Calculated properties

Crystal & Symmetry & System & Functional & Remark & Result \\
\hline
Sc$_8$Te & P$\bar{6}$2m, No. 189 & neutral C in an interstitial position (C$_{i}$), in the tellurium-rich limit, using a cell of 27 atoms & r²SCAN+SOC & doubtful: it includes the strain energy of another functional's geometry & formation energy -1.63 eV \\
KLiCrO$_4$ & I$\bar{4}$, No. 82 & (100) slab, film thickness 5.5 Å & r²SCAN+rVV10 & - & electron affinity 2.54 eV \\